First-principles data

Task: estimate the HSE06 result for Al1 Ga1 Ni1 Pd1 (F-43m).
Answer: electronic density of states near the Fermi level (within about 0.2 eV) 0.283 states/eV per atom and ⟨v<sub>F</sub>⟩ 11.19 10⁵ m/s